DFT results

Zr-In-Sn compound Zr₆InSn (P-6m2, #187) | r2SCAN | volume: 22.4 Å³/atom
Rb₂NaLi₂ReO₆ (C2/m, #12) | r2SCAN | volume: 14.8 Å³/atom
C₄H₇GaO₈ (Ibam, #72) | r2SCAN+rVV10 | volume: 9.2 Å³/atom
vanadium nickel phosphide (VNi₄P₁₆) (C2/c, #15) | r2SCAN | volume: 14.3 Å³/atom
scandium zirconium antimonide (ScZr₂Sb) (Cmcm, #63) | r2SCAN | volume: 23.5 Å³/atom
potassium gold plutonium bromide (KAu₂PuBr₈) (P-1, #2) | r2SCAN+rVV10 | volume: 32.5 Å³/atom
FeRh2Pt9 (P4/mmm) | r2SCAN | volume: 14.8 Å³/atom
Hf-Zn-Ga compound Hf₂Zn₂Ga (C2/m, #12) | r2SCAN | volume: 17.3 Å³/atom
Ca-Mg-In compound Ca₃Mg₂In₂ (Immm, #71) | r2SCAN | volume: 29.0 Å³/atom
calcium gold nitride (Ca₆AuN₃) (P2₁/m, #11) | r2SCAN | volume: 20.7 Å³/atom
Ti-V-Bi compound Ti₁₀VBi₅ (I422, #97) | r2SCAN | volume: 19.4 Å³/atom
Li4Mn(BO3)2 (Pnnm) | r2SCAN+U | volume: 9.2 Å³/atom
NbCo2Ir (Ama2) | r2SCAN | volume: 13.2 Å³/atom
ordered Hf₀.₅Ti₀.₅CoIrGa (P-4m2, #115) | r2SCAN | volume: 14.2 Å³/atom
NaAt (Fm-3m, #225) | r2SCAN+rVV10 | volume: 35.7 Å³/atom
Rb2PO3 (C2/m) | r2SCAN | volume: 20.0 Å³/atom